{"formula": "amorphous TiO2 with 4.1 OH/nm²", "case": "H2O adsorbed on a full inhibitor layer of butanethiol (bound by BuSH + OH* → C4H9S* + H2O; 2.7 per nm²), 1.46 nm² supercell, gas pressure 10 Pa", "xc": "transition-state theory on ωB97M-V//r2SCAN+rVV10", "remark": "r2SCAN+rVV10 missed its lab check on layers' densities and losses; one patch of a glass that a learned potential made", "log10 of the equilibrium fractional coverage of the molecular (non-dissociated) precursor state at 250 °C, ignoring its reactions": -4.3}
{"formula": "(3-aminopropyl)triethoxysilane adsorbed on bare RuO2(110)", "case": "coverage 0.85 per nm², reacted: split into SiC7H18NO2 (on O and Ru) and C2H5O (on Ru), 1 Si-O bond opened", "xc": "r2SCAN+rVV10", "remark": "this method missed its lab check; the slab's magnetism is unchecked; the slab's magnetism is probably much exaggerated; other products may be lower", "energy change on reactive adsorption of the gas-phase molecule (negative if exothermic) [eV]": -4.18}
{"formula": "low-density amorphous InGaZnO4 (5.24 g/cm³)", "case": "O atom (bonded to 2 In and 1 Zn; 3.71 Å from the defect) at an O vacancy (charge 0; the missing O was bonded to 1 Ga and 2 Zn; nearest metals Ga at 1.4 Å, Zn at 1.6 Å, Zn at 2.4 Å, Zn at 3.2 Å and In at 3.5 Å)", "xc": "LAK on r2SCAN geometries", "remark": "such values missed their lab check; a learned potential made the glass", "nuclear quadrupole coupling constant C_Q of ¹⁷O [MHz]": 4.52}
{"formula": "amorphous Si3N4 with 4.3 NH2 and 4.3 NH per 100 Å² versus amorphous SiO2 with 4.1 OH per 100 Å²", "case": "initial uptake of Hf(NO3)4 with no inhibitor, p_precursor = 10 Pa", "xc": "transition-state theory on ωB97M-V//r2SCAN+rVV10 (no better than guessing on published processes)", "remark": "r2SCAN+rVV10 missed its lab check on sticking probabilities; first steps on ideal surfaces, not a film's selectivity; one patch of a glass that a learned potential made; the limits are for a further step that takes 1 s or no time; the slab has a lower form; this approach missed its lab check on selectivity; uptake on Si3N4 may be too high", "lower bound on log10 of the Si3N4:SiO2 uptake-rate ratio at 150 °C": 0.0, "upper bound on log10(r_Si3N4/r_SiO2) at 150 °C": 1.1}
{"formula": "TeO2(OH) + OH⁺ product channel in the gas-phase dissociation of TeO2(OH)2⁺", "xc": "ωB97M-V//ωB97X-D3(BJ)", "remark": "not checked against measurements", "energy change on dissociation at 0 K [eV]": 4.68}
{"formula": "CH3CHCH2 adsorbed on Mo(111)", "xc": "detailed balance with unit sticking on r2SCAN+rVV10//rev-vdW-DF2", "remark": "the same calculation in rev-vdW-DF2 missed its lab check on binding energies", "log10 of the thermal desorption rate constant k_des in s⁻¹ at 200 °C": -1.3, "log10 of the thermal desorption rate constant k_des in s⁻¹ at 300 °C": 1.9, "log10 of the thermal desorption rate constant k_des in s⁻¹ at 400 °C": 4.2}
{"formula": "monoclinic hafnia", "case": "point defect O_i, charge +1, spin 1/2, about C1 symmetry, nucleus: O with 1 O at 1.38 Å and 3 Hf at 2.17 to 2.34 Å, 1.38 Å from the atom with the most spin", "xc": "HSE06", "¹⁷O isotropic hyperfine coupling constant [MHz]": -18.4, "¹⁷O anisotropic HFCC A_aniso (A∥ = A_iso + 2A_aniso) [MHz]": -29.7, "CQ(¹⁷O) [MHz]": -15.7, "nuclear quadrupole coupling asymmetry η": 0.25, "spin density integrated over the atom's Voronoi cell [electrons]": 0.142, "s-orbital spin population in the atom's PAW sphere [electrons]": 0.003}
{"formula": "w-CoO(0001) with a bridging OH density of 5.7 × 10¹⁴ cm⁻² (Co native oxide model)", "case": "H2 adsorbed on a full inhibitor layer of acetylacetone (enol) (bound by Hacac + OH* → C5H7O2* + H2O; 2.8 per nm²), simulation cell cross-section 1.40 nm²", "xc": "rev-vdW-DF2//r2SCAN+rVV10", "remark": "r2SCAN+rVV10 missed its lab check on layers' densities and losses; this method nearly closes the oxide's gap", "adsorption energy for molecular (undissociated) adsorption, negative if favourable [eV]": -0.10}
{"formula": "β-Si3N4(0001) slab terminated by 6.0 NH2 and 6.0 NH per square nanometer of surface", "case": "C atom (in CH3; bonded to 3 H, and to N of the surface) of reacted CH2 (turned into CH3 (with H from the slab, on N)), adsorption density 0.67 nm⁻²", "xc": "r2SCAN ΔSCF on r2SCAN+rVV10 geometries", "remark": "not checked against measurements; other products may be lower", "carbon 1s core-electron binding energy shift (ΔCEBE) from C bonded to 4 H in gaseous CH4 [eV]": -0.98, "initial-state term of ΔEB(C 1s) relative to C attached to 4 H in CH4 gas [eV]": 0.68, "C 1s core-level shift minus its initial-state part, relative to C bonded to 4 H in gas-phase CH4 [eV]": -1.66}
{"formula": "wurtzite AlN with Mg on 16.7% of the cation sites and Si on 16.7% of the cation sites", "case": "(0001) film at -2% biaxial strain, one quasi-random Al32Mg8Si8N48 cell, single domain", "xc": "r²SCAN", "remark": "not checked against measurements", "elastic stiffness constant C11 [GPa]": 412, "elastic stiffness constant C12 [GPa]": 160, "elastic stiffness constant C13 [GPa]": 106, "elastic stiffness constant C33 [GPa]": 400, "elastic stiffness constant C44 [GPa]": 106}
{"formula": "cubic AgCdSb", "sg": "F-43m", "case": "at the r2SCAN equilibrium geometry", "xc": "r2SCAN+SOC + Boltzmann transport with a constant mean free path", "remark": "not checked against measurements; without dispersion, so weakly bound layers or chains may lie too far apart", "transverse orbital magnetoresistance Δρ/ρ at Bλ = 100 T nm (averaged over three axes) [%]": 1.1, "transverse orbital magnetoresistance Δρ/ρ at Bλ = 1000 T nm (averaged over three axes) [%]": 38, "longitudinal orbital magnetoresistance Δρ/ρ at Bℓ = 100 T nm, averaged over three axes [%]": 0.46, "longitudinal orbital magnetoresistance Δρ/ρ at Bℓ = 1000 T nm, averaged over three axes [%]": 9.1}
{"formula": "cubic scandium trialuminide (Al3Sc)", "sg": "Pm-3m", "case": "isolated 0.72 nm thick (110) slab, 5 atomic layers, Al-terminated on both sides, ordered F adlayer of 4.2 atoms/nm² on the top surface, T = 300 K, transport along [001]", "xc": "RPBE on rescaled r2SCAN geometries", "remark": "not checked against measurements", "ballistic electrical conductance per unit width with a rigid -0.2 eV shift of the Fermi level [G₀/nm]": 5.57, "ballistic electrical conductance per unit width with a rigid -0.1 eV shift of the Fermi level [G₀/nm]": 5.96, "ballistic electrical conductance per unit width with a rigid +0.1 eV shift of the Fermi level [G₀/nm]": 5.95, "ballistic electrical conductance per unit width with a rigid +0.2 eV shift of the Fermi level [G₀/nm]": 5.79}
{"formula": "a-InZnO (In:Zn = 1:3)", "case": "O atom (bonded to 3 In and 1 Zn; 2.95 Å from the defect) at an O vacancy holding two H (charge +2; as one H on metal and a hydroxyl; the missing O was bonded to 3 In and 1 Zn; nearest metals Zn at 2.1 Å, In at 2.1 Å, In at 2.2 Å, In at 2.7 Å and Zn at 2.8 Å)", "xc": "LAK on r2SCAN geometries", "remark": "such values missed their lab check; a learned potential made the glass", "nuclear quadrupole coupling constant C_Q of ¹⁷O [MHz]": -3.92}
{"formula": "HNEt2 adsorbed on bare C54-TiSi2(001)", "case": "intact molecule, surface coverage 0.64 nm^-2", "xc": "r2SCAN+rVV10", "remark": "the thin slab distorts; the surface is metastable, as it has a lower form", "shortest N_ads–Ti_surf bond distance [angstrom]": 2.30, "largest adsorption-induced change in C-N bond length [angstrom]": 0.038, "largest adsorption-induced change in C-H bond length [angstrom]": -0.014}
{"formula": "gaseous TeO2(OH)2", "case": "name: dihydroxodioxotellurium", "xc": "ωB97M-V//ωB97X-D3(BJ)", "O-centred 2p character of the orbital holding the additional electron in the structurally relaxed anion [%]": 59, "Te-centred 5s character of the orbital holding the additional electron in the structurally relaxed anion [%]": 18, "Te-centred 5p character of the orbital holding the additional electron in the structurally relaxed anion [%]": 16, "excess-electron orbital weight outside the occupied free-atom shells (relaxed anion) [%]": 5, "rms radius of the added electron's orbital at the anion equilibrium geometry [angstrom]": 1.9}
{"formula": "H_i near the Si3N4/GaN interface, both polar faces of GaN", "case": "a-Si3N4 on N-face GaN(000-1), interface 2, 0.9 Å into the Si3N4, q = +1: bonded to 1 N, q = -1: bonded to 1 Si", "xc": "HSE06", "remark": "one site in one model", "net spin polarization N↑ − N↓ in charge state +1 [μ_B]": 0.00, "distance from the H atom to its nearest bonded neighbor, N, in the +1 charge state [angstrom]": 1.018, "intrinsic atomic orbital charge, H atom, q = +1 [e]": 0.30}